Computed values

Formula	Symmetry	Method	Remark	Computed electronic band gap [eV]
orthorhombic ordered Mg0.2Cd0.2Hg0.6Te	Imm2	DFT-PBEsol	doubtful: the gap is so narrow that the bands may be crossed or inverted	0.02